At the DFT-r2SCAN level, LaAs2O4I in P4/mmm shows a density of 5.996 g/cm³, a mean distance to the nearest neighbour of 2.294 Å, a lattice constant a of 3.768 Å, a lattice constant c of 9.358 Å and a mean distance from the As site to its 4 nearest neighbours of 2.068 Å.
According to DFT-r2SCAN, α-Cr2Zr has a density of states within about 0.2 eV of the Fermi level of 0.615 states/eV per atom.